DFT results

Within DFT-PBE, monoclinic Ge₄Si₅C₅ [Cm] (-1.2% axial strain in the [100] direction) is found to have a volume of 13.8 Å³ per atom.
Within MACE-MPA-0+D3(BJ) (machine-learned potential), Y2ScInN4 [P2/m] is found to have a shear modulus (Hill average) of 120.5 GPa, a Young's modulus (Hill average) of 293.6 GPa, a Poisson's ratio (Hill average) of 0.218, a longitudinal speed of sound in a polycrystal of 7.325 km/s, a transverse speed of sound in a polycrystal of 4.396 km/s and an elastic Debye temperature of 614.1 K.
A sheet of CeTe3 (-2% biaxial strain in its plane) was studied in r2SCAN+rVV10 (remark: doubtful), where its magnetic moment equals 0.20 μB per atom.
trigonal MgCd₂Hg₃Se₆ [P3m1] (uniaxial strain ∥ [1-100]: +3%, transverse dimensions constant) was studied in PET-OMat-S (machine-learned potential), where its energy relative to the unstrained cell equals 5.538 meV/atom and its uniaxial stress, positive in tension equals 1.939 GPa.
L12 AuCu₃ (-1.6% equibiaxial strain in (001)) was studied in DFT-PBEsol, where its density of states within about 0.2 eV of the Fermi level equals 0.281 states/eV per atom, its energy relative to the unstrained cell equals 3.478 meV/atom and its mean in-plane stress, positive in tension equals -2.929 GPa.
Within DFT (LDA), cubic LiCNi₃ [Pm-3m] is found to have a magnetic moment of 0.06 μB per atom.
Within DFT-PBEsol, a 2D form of WMoSeS₂Te (uniaxial strain of -0.8% parallel to the shortest primitive vector) (remark: doubtful) is found to have an ionization energy of 5.97 eV.
Within PBE+D3(BJ), wurtzite AlN [P63mc] (at 6 GPa) is found to have a hole mass (harmonic mean over directions) of 0.667 m_e.
hexagonal SiSn [P6₃mc] (P = 8 GPa) was studied in DFT-PBEsol, where its lattice constant a equals 4.095 Å, its lattice constant c equals 20.09 Å, its density equals 5.012 g/cm³, its mean distance to the nearest neighbour equals 2.506 Å, its shortest distance from Si to its first shell of neighbours equals 2.505 Å and its longest distance from Si to its first shell of neighbours equals 2.522 Å.
hexagonal Zn₂Al₂O₅ [P6₃/mmc] (-1% equibiaxial strain in (10-10)) was studied in rigid-ion Morse (force field), where its volume equals 10.0 Å³ per atom.
Ga2AlBAs4 [Pm] (-1.5% uniaxial strain along [100]) was studied in DFT-PBE, where its longest distance from Al to its first shell of neighbours equals 2.460 Å and its mean transverse strain equals 0.467 %.
orthorhombic HfZr₃S₈ [Pmm2] was studied in SevenNet-l3i5 (machine-learned potential), where its formation energy equals -1.33 eV per atom.
Within DFT-r2SCAN, trigonal Sc₂InN₃ [P-3m1] (fixed Sc₂GaN₃ cell) is found to have a lowest optical phonon at the zone centre (negative if imaginary) of 156.5 cm⁻¹, a mean electronic relative permittivity of 8.152, a long-wavelength refractive index (mean over directions) of 2.855 and a birefringence (extraordinary less ordinary index) of -0.080.
B2 YZn [Pm-3m] was studied in PET-OMAD-S (machine-learned potential) (remark: without LO-TO splitting), where its highest zone-center phonon equals 149 cm⁻¹.
orthorhombic CrMoN₂ [Pmm2] was studied in WC, where its calculated band gap equals 0.00 eV.
Within DFT-PBEsol, orthorhombic Ag₂S [Cmcm] (-3% axial strain in the [100] direction) is found to have a lattice constant a of 4.512 Å, a lattice constant b of 7.195 Å, a lattice constant c of 7.379 Å, a density of 6.871 g/cm³, a mean distance to the nearest neighbour of 2.411 Å and a shortest distance from Ag to its first shell of neighbours of 2.382 Å. As measured, unstrained Ag2S (argentite/acanthite) has a density of 7.3 g/cm³.